Calculated properties

With PET-OMAD-S (machine-learned potential), we obtain for MgZnO2 [P4/nmm] a V/N of 10 Å3/atom.

With PET-OMAD-S+D3(BJ) (machine-learned potential), we obtain for BeHgZn2S4 [R3m] (+1.5% uniaxial strain along [1-100]) an energy relative to the unstrained structure of 0.962 meV per atom and a uniaxial stress σ (positive in tension) of 1.116 GPa.

Calculations on ordered Sr0.5Ca0.5O [R-3m] with GGA-PBEsol yield a directionally averaged long-wavelength refractive index of 1.973 and an optical anisotropy Δn (n_e − n_o) of 0.002.

Calculations on half-Heusler VCoGe with GGA-PBEsol yield an optical anisotropy Δn (n_e − n_o) of 0.000.

Calculations on trifluorosilane (SiHF3) [Cmc21] (at 1.5 GPa) with HSE06+BSE yield a binding energy of the lowest zero-momentum exciton of 2.911 eV, an E_X (lowest bright state) of 7.391 eV and an index of refraction n at a wavelength of 589 nm accounting for electron-hole attraction of 1.459.

With PET-OMAD-S (machine-learned potential), we obtain for Y2AuIn [P4/mmm] a V/N of 24 Å3/atom.

Calculations on K2Li4BiSb [Pmm2] (-2.25% uniaxial strain along [001], other dimensions held) with HSE yield a lowest zone-center optical phonon frequency (negative if imaginary) of 64.88 cm^-1.

Calculations on IrCu2Al3 [P-3m1] with r²SCAN yield a density ρ of 8.427 g/cm³, a mean nearest-neighbor separation of 2.561 angstrom, a unit-cell parameter a of 4.202 angstrom, a c-axis length of 5.159 angstrom and an average distance from the Ir site to its 8 nearest neighbors of 2.580 angstrom.

Calculations on Sr2TlInBrCl5 [P1] with HSE (remark: doubtful: it includes the strain energy of another functional's geometry) yield a mixing enthalpy with respect to R3 Sr2TlInBr6 and R3 Sr2TlInCl6 of 0.746 meV per atom.

Calculations on Ti3In [P4/mmm] with r²SCAN yield a mean density of states in a window of roughly ±0.2 eV centred on E_F of 0.904 states/eV per atom, a mean magnitude of the group velocity on the Fermi surface of 2.656 10⁵ m/s, a Drude plasma energy ħω_p averaged over directions of 3.756 eV, a ħω_p,ab of 3.990 eV, a c-axis Drude plasma frequency of 3.238 eV and a direction-averaged ρλ of 13.03 10⁻¹⁶ Ω m².

Calculations on Sc3InB4 [Pmmm] with HSE yield a V/N of 13 Å3/atom.

With r²SCAN, we obtain for Pd2CuSn [I4/mmm] (-1.5% biaxial strain in the (010) plane) a calculated E_gap of 0.0 eV.